As4 Mn4 Ni3 [#215], (310) surface | DFT (r2SCAN) | specific surface energy: 1.26 J m⁻²
O9 Ta2 Ti2 [#12], (001) surface | DFT (r2SCAN) | specific surface energy: 0.72 J m⁻²
La3Ti2Ge2Si2N11 [P42bc], (001) surface | DFT (r2SCAN) (remark: may be polar) | specific surface energy: 2.10 J m⁻²
cubic Ti<sub>3</sub>Sb, (210) surface | DFT (r2SCAN) | specific surface energy: 1.60 J m⁻²
Bi1 F4 Sr3 [#123], (101) surface | DFT (r2SCAN) | specific surface energy: 0.45 J m⁻²
MgCN<sub>2</sub> (magnesium cyanamide) [#166], (01-12) surface | r2SCAN+rVV10 | specific surface energy: 0.69 J m⁻²
Ra8Hg4Sn3Bi [Pmm2], (121) surface | DFT (r2SCAN) | specific surface energy: 0.41 J m⁻²
Ag2 As2 Si1 [#122], (112) surface | DFT (r2SCAN) (remark: may be polar) | specific surface energy: 0.67 J m⁻²
Al1 Mg1 P3 Si1 [#9], (11-1) surface | DFT (r2SCAN) (remark: may be polar) | specific surface energy: 1.05 J m⁻²
As2 Ga1 In1 Sr1 [#186], (10-10) surface | DFT (r2SCAN) | specific surface energy: 0.64 J m⁻²
Ba1 F1 Sr1 [#129], (103) surface | DFT (r2SCAN) | specific surface energy: 0.40 J m⁻²
Au1 Cu2 Se4 V1 [#112], (001) surface | DFT (r2SCAN) | specific surface energy: 0.45 J m⁻²
marcasite FeTe2 [Pnnm], (110) surface, no spin | DFT (r2SCAN) | specific surface energy: 1.02 J m⁻²
Ge1 Ta3 [#63], (112) surface | DFT (r2SCAN) | specific surface energy: 2.40 J m⁻²
tetragonal Mo5Si3 [I4/mcm], (100) surface | DFT (r2SCAN) | specific surface energy: 2.55 J m⁻²
AlSbO4 [P2/c], (22-1) surface | DFT (r2SCAN) | specific surface energy: 1.56 J m⁻²